Calculated properties

r²SCAN+rVV10 run on orthorhombic LaFeO3 (100) on a cubic CdTe (110) substrate finished: work of separation = 0.66 J/m², shortest distance across = 2.21 Å, interface dipole = -0.51 eV
r²SCAN+rVV10 run on Im-3m Li(110) on P21/c ZrO2(110) (remark: this method failed a lab check: work of separation) finished: work of separation = 1.34 J/m²
r²SCAN+rVV10 run on orthorhombic ScGe (001) on a cubic RbI (100) substrate (remark: this method failed a lab check: work of separation) finished: work of separation = 0.50 J/m²
r²SCAN+rVV10 run on Zr(0001) on B2O3(01−11) (trigonal boria structure) (remark: this method failed its lab check) finished: work of separation = 1.34 J/m², work of adhesion (at most twice the metal's surface energy) = 1.34 J/m², contact angle = 108 degrees
r²SCAN+rVV10 run on P6/mmm YSi2(10-10) on F-43m CdS(110) (remark: this method failed a lab check: work of separation) finished: work of separation = 0.70 J/m²
r²SCAN+rVV10 run on P42/mnm IrO2(100) on Pm-3m Sr3BiN(110) (remark: this method failed a lab check: work of separation) finished: work of separation = 1.76 J/m²
r²SCAN+rVV10 run on interface between Al (111) and AlF3 (01−12) (remark: this method failed a lab check: a work of adhesion's change between two substrates) finished: work of separation = 0.50 J/m², work of adhesion (at most twice the metal's surface energy) = 0.50 J/m², contact angle = 121 degrees
r²SCAN+rVV10 run on I-4 Cu2ZnSnS4(100) on Cmcm Ta3N5(110) finished: work of separation = 0.77 J/m², shortest distance across = 1.72 Å, interface dipole = 0.67 eV